DFT results

2H-MoSeS (P63mc), temperature: 300, bands: hse06, carriers: holes, doping: 19
functional: strained cells' levels (r²SCAN, without spin-orbit coupling)
holes' deformation potential: 3.8 eV